Compound, Symmetry, Case, Method, Remark, Result
TlBrF, Pm, -, phonons at Γ and the response to a field (r2SCAN), -, ε_static as supplied to AMSET 11.7; effective polar optical phonon energy 15 meV
Ti5Ir, Cmmm, -, r2SCAN+D4, -, max. atomic moment 0.99 Bohr magnetons; magnetisation μ0M 0.00 T; absolute DOS spin polarization at EF 0.00 %; E(lowest non-FM order) − E(FM) -21 meV per magnetic atom
AgPS, Pnma, -, r2SCAN+D4, -, bulk modulus 64 GPa
AlZr4N3, P63/mmc, -, DFT (r2SCAN), -, lowest principal value of ρe-ph at room temperature from the r2SCAN functional 57.93 micro-ohm cm
SmPdZn, P-62m, -, DFT (r2SCAN), -, G 28 GPa; Young's modulus (Y) 77 GPa
Zn2AuF5, Cmcm, -, r2SCAN0, -, ε∞ 2.56; frequency of the lowest Γ-point optical mode -171 cm-1; highest Γ-point phonon frequency including LO–TO splitting 516 cm-1
Ir2ZrSi, Cmcm, (111) surface plane, DFT (r2SCAN), -, surface energy γ 2.2 J/m^2
Cd3Te2S, P3m1, -, Boltzmann equation in r2SCAN, -, "r2SCAN BTE lattice thermal conductivity at room temperature, averaged over x, y and z 3.55 W m-1 K-1; lowest principal lattice thermal conductivity at room temperature from the phonon Boltzmann equation with r2SCAN force constants 3.47 W m-1 K-1; lattice thermal conductivity anisotropy ratio κ_max/κ_min at room temperature (BTE, r2SCAN) 1.04; r2SCAN Boltzmann-equation mean phonon linewidth relative to frequency at room temperature 2.99 %; Wigner coherence term as a fraction of the total lattice thermal conductivity at room temperature (r2SCAN, Boltzmann transport) 2.28 %"
HgIn2GeAs4, I-42m, "temperature: 300, grain: 20, mass of: Hg, mass: 112.4", "Boltzmann equation in r2SCAN+rVV10, with Hg's mass set to 112.4", -, "mean fractional linewidth ⟨Γ/ω⟩ at room temperature from the phonon BTE (r2SCAN, one element assigned a different mass) 1.87 %; share of κ_lat due to interband phonon tunnelling at room temperature (r2SCAN, Boltzmann equation, mass substitution on one element) 2.18 %; four-phonon scattering fraction for heat-carrying modes at room temperature from the Boltzmann transport equation with r2SCAN and an altered atomic mass for one element 25.4 %; phonon MFP at 50% κL accumulation at room temperature from the r2SCAN BTE with the atomic mass of one element modified 117.9 nm"
LuMoO4, P-1, "temperature: 300, grain: 20", hybrid DFT (HSE06), -, "lattice thermal conductivity along the most conductive direction at room temperature from the Boltzmann transport equation with HSE06 8.77 W m-1 K-1; average isotopically pure lattice thermal conductivity at room temperature (BTE, HSE06) 7.27 W m-1 K-1; proportion of heat-carrying phonon scattering due to 4-phonon interactions at room temperature (Peierls-Boltzmann equation, HSE06 hybrid functional) 3.9 %; phonon mean free path at 50% cumulative lattice thermal conductivity at room temperature (BTE, HSE06) 40.7 nm; aa component of the lattice thermal conductivity tensor at room temperature (phonon Boltzmann equation, DFT-HSE06) 7.55 W m-1 K-1; bb component of the lattice thermal conductivity tensor at room temperature (BTE with HSE06 force constants) 7.60 W m-1 K-1"
In4Se3, Pnnm, -, DFT (r2SCAN), -, E_f -0.6 eV/atom
CuAl5Te8, P-42m, -, r2SCAN+rVV10, -, bulk modulus 39 GPa
PdTeI2, P-1, -, AMSET (on HSE06's bands), -, μn (photodiode) 48.9 cm2/V·s; photodiode hole mobility μh 19.4 cm2/V·s
Co2In3, C2/m, -, DFT (r2SCAN), -, V/N 18 Å^3/atom
thortveitite-type Ca2As2O7, C2/m, -, DFT (r2SCAN), -, theoretical band gap 4.4 eV
MnScO3, P21/c, -, Boltzmann equation in r2SCAN, -, "Wigner coherence term as a fraction of the total lattice thermal conductivity at room temperature (r2SCAN, Boltzmann transport) 26.87 %; r2SCAN Boltzmann-equation mean phonon linewidth relative to frequency at room temperature 3.45 %"
Mg2PbSiP4, I-4, -, DFT (r2SCAN), -, magnetic moment 0.0 μB per atom
CaSnO3, Pnma, -, "r2SCAN, without spin-orbit coupling, over all directions", -, effective mass of electrons 0.42 mₑ
hexagonal antiperovskite Ba3BiN, -, -, r2SCAN+rVV10, -, E_f -1.1 eV/atom
Zr5Si2Bi, I4/mcm, -, DFT (r2SCAN), -, "lowest Drude plasma frequency in any crystal direction 2.30 eV; maximum directional plasma frequency ωp,max 2.64 eV; intraband plasma frequency for a-axis polarisation 2.30 eV; ħω_p,b 2.30 eV; Drude plasma frequency for E ∥ c 2.64 eV; rms group velocity of electrons at the Fermi energy 2.39 10⁵ m/s"
ordered CdTe0.5Se0.5, P-4m2, "temperature: 300, mass of: Se, mass: 127.6", "Boltzmann equation in r2SCAN+rVV10, with Se's mass set to 127.6", -, "share of κ_lat due to interband phonon tunnelling at room temperature (r2SCAN, Boltzmann equation, mass substitution on one element) 1.86 %; four-phonon scattering fraction for heat-carrying modes at room temperature from the Boltzmann transport equation with r2SCAN and an altered atomic mass for one element 33.0 %; phonon MFP at 50% κL accumulation at room temperature from the r2SCAN BTE with the atomic mass of one element modified 74.3 nm; lattice thermal conductivity along the a axis at room temperature from the Boltzmann transport equation in r2SCAN with the atomic mass of one element changed 3.78 W m-1 K-1; b-axis lattice thermal conductivity at room temperature (BTE, r2SCAN) with the atomic mass of one element changed 3.78 W m-1 K-1; κL along c at room temperature (r2SCAN BTE, mass of one atomic species changed) 3.52 W m-1 K-1"
chromatite (CaCrO4), -, -, r2SCAN+U, -, magnetic moment 0.0 μB per atom
YScO2(O2), Cm, (001) surface plane, DFT (r2SCAN), may be polar, surface energy γ 1.5 J/m^2
Ti2ZnN, Cmcm, (010) surface plane, r2SCAN+rVV10, -, WF 4.8 eV